Calculated properties

formula  case  functional  calculated band gap [eV]
tetragonal γ-lithium metaaluminate  (001)-oriented surface, film thickness 9.4 Å  DFT (LDA)  3.80